{"formula": "Bi3NdO4Br4", "sg": "No. 38", "xc": "HSE06 hybrid DFT", "remark": "4f levels left out", "calculated band gap with spin-orbit coupling [eV]": 2.81, "calculated least direct gap with spin-orbit coupling [eV]": 2.86}
{"formula": "Bi2NdNa3S6", "sg": "No. 12", "xc": "HSE06 hybrid DFT", "remark": "4f levels left out", "calculated band gap with spin-orbit coupling [eV]": 2.22, "calculated least direct gap with spin-orbit coupling [eV]": 2.38}
{"formula": "ErTl3Br6", "sg": "No. 5", "xc": "HSE06 hybrid DFT", "remark": "4f levels left out", "calculated band gap with spin-orbit coupling [eV]": 3.57, "calculated least direct gap with spin-orbit coupling [eV]": 3.75}
{"formula": "Ba1.125Sr1.875GeO", "sg": "No. 62", "case": "statistically disordered mixed crystal", "xc": "HSE06 hybrid DFT", "calculated band gap with spin-orbit coupling [eV]": 0.58, "calculated gap bowing [eV]": 0.28}
{"formula": "Ba4AcIr3O12", "sg": "C2/m", "xc": "r2SCAN meta-GGA", "calculated band gap with spin-orbit coupling [eV]": 0.22}
{"formula": "BiSm2Cs3Te6", "sg": "No. 12", "xc": "HSE06 hybrid DFT", "remark": "4f levels left out", "calculated band gap with spin-orbit coupling [eV]": 1.94, "calculated least direct gap with spin-orbit coupling [eV]": 2.02}
{"formula": "TlPbErCl6", "sg": "P-31c", "xc": "HSE06 hybrid DFT", "remark": "4f levels left out", "calculated band gap with spin-orbit coupling [eV]": 4.24, "calculated least direct gap with spin-orbit coupling [eV]": 4.27}
{"formula": "CuHoPbSe3", "sg": "No. 62", "xc": "HSE06 hybrid DFT", "remark": "4f levels left out", "calculated band gap with spin-orbit coupling [eV]": 1.65, "calculated least direct gap with spin-orbit coupling [eV]": 1.88}
{"formula": "TaIrMgO6", "sg": "No. 102", "xc": "r2SCAN meta-GGA", "calculated band gap with spin-orbit coupling [eV]": 0.45}
{"formula": "KSr2PuO5", "sg": "Immm", "xc": "r2SCAN meta-GGA", "calculated band gap with spin-orbit coupling [eV]": 1.06}
{"formula": "Li2IrCl6", "sg": "Pnnm", "xc": "r2SCAN meta-GGA", "calculated band gap with spin-orbit coupling [eV]": 0.38}